Calculated properties

HSE predicts that the (11-20) surface of SrZn3 (R-3m) (4.3 Å film) (remark: doubtful: it includes the strain energy of another functional's geometry) has a surface energy of 0.76 J m-2. MACE-MPA-0 (machine-learned potential) predicts that the (100) orthorhombic gadolinium nickelate surface (5.5-Å-thick slab) has a surface energy of 1.36 J m-2. Stillinger-Weber (force field) predicts that the (110) surface of CdZnS2 (Pmn21) (13.7 Å film) has a surface energy of 0.87 J m-2. r2SCAN+D3(BJ) predicts that the (100) As1 Ge1 Nb1 surface (P4/nmm) (7.1-Å-thick slab) has a surface energy of 1.99 J m-2. EAM (force field) predicts that the (100) surface of PtNi4Cu4 (I4/mmm) (3.8 Å film) has a surface energy of 2.08 J m-2. GGA-PBEsol predicts that the (11$\bar{2}$0) Ba4 Cu1 Pd1 Zn2 surface (P$\bar{6}$m2) (6.7-Å-thick slab) has a surface energy of 0.57 J m-2. HSE12s predicts that the (11-20) surface of Fe2PtNi (R-3m) (6.5 Å film) (remark: doubtful: it includes the strain energy of another functional's geometry) has a surface energy of 1.34 J m-2. HSE12s predicts that the (111) surface of vacancy-ordered double perovskite Cs2HfBr6 (Fm-3m) (18.7 Å film) (remark: doubtful: it includes the strain energy of another functional's geometry) has a surface energy of 0.05 J m-2. r²SCAN predicts that the (010) As1 Co1 Nb1 surface (Pnma) (5.6-Å-thick slab) has a surface energy of 2.15 J m-2. GGA-PBEsol gives the (10$\bar{1}$0) NiAs-type barium monoxide surface (13.0-Å-thick slab) a surface energy of 0.65 J m-2. r²SCAN predicts that the (110) C2 Ge2 Si3 Sn1 surface (Fmm2) (4.9-Å-thick slab) has a surface energy of 0.59 J m-2. r²SCAN gives the (10$\bar{1}$0) Au1 Bi2 Cs3 Rb2 surface (R$\bar{3}$m) (9.1-Å-thick slab) a surface energy of 0.32 J m-2. HISS gives the (110) MgAgAs-type LuPtSb surface (9.1-Å-thick slab) (remark: doubtful: it includes the strain energy of another functional's geometry) a surface energy of 1.36 J m-2. r2SCAN+rVV10 gives the (101) Nb5 Rh1 Ta4 surface (P4/mmm) (9.6-Å-thick slab) (remark: doubtful: it includes the strain energy of another functional's geometry) a surface energy of 3.00 J m-2. GGA-PBEsol predicts that the (100) K1 O6 Ru2 Sc1 surface (Imm2) (5.6-Å-thick slab) (remark: doubtful) has a surface energy of 0.81 J m-2. HSE predicts that the (0001) Cu3 Mg1 Ni2 surface (R$\bar{3}$m) (6.3-Å-thick slab) (remark: doubtful: it includes the strain energy of another functional's geometry) has a surface energy of 1.11 J m-2. SevenNet-0 (machine-learned potential) predicts that the (110) surface of Ru4CuAl5 (P4/m) (9.3 Å film) has a surface energy of 2.44 J m-2. r²SCAN predicts that the (100) surface of Ba2Sr6Ca (C2/m) (18.7 Å film) has a surface energy of 0.43 J m-2. GGA-PBEsol gives the (100) Ag1 Cu1 surface (P4/nmm) (7.1-Å-thick slab) a surface energy of 1.47 J m-2. SevenNet-0 (machine-learned potential) predicts that the (11-20) surface of W2MoCrN4 (P-6m2) (7.0 Å film) has a surface energy of 1.12 J m-2. DFT-LDA gives the (101) Al1 N2 Sc1 surface (P4/nmm) (11.5-Å-thick slab) (remark: doubtful: it includes the strain energy of another functional's geometry) a surface energy of 3.20 J m-2. vdW-DF3-opt2 gives the (100) surface of CsGaSe2 (C2/c) (10.5 Å film) (remark: doubtful: it includes the strain energy of another functional's geometry) a surface energy of 0.27 J m-2. r²SCAN gives the (010) Li1 Se4 Ti1 V1 surface (Cm) (8.7-Å-thick slab) (remark: doubtful: it includes the strain energy of another functional's geometry) a surface energy of 0.51 J m-2. GGA-PBEsol predicts that the (010) La2 Pd2 Rh1 Sn3 Y1 surface (Amm2) (19.6-Å-thick slab) has a surface energy of 1.23 J m-2.